First-principles data

Compound & Symmetry & System & Theory & Remark & Result \\
\hline
Ba2 S8 Zr3 & C2/m & - & r²SCAN & - & mass per unit volume 3.70 g/cm3; energy relative to the most stable decomposition products 32 meV/atom; cohesive energy 5.47 eV/atom \\
Ge4 O12 Sr3 & Im-3m & - & r²SCAN & - & ΔH_f -2.04 eV/atom \\
PbGeO3 & R-3 & (01-12) surface & r²SCAN & perhaps lowered by a distortion & γ_surf 0.36 J/m2 \\
Cr1 F12 Na6 & P-1 & - & HSE & - & calculated bandgap 0.88 eV \\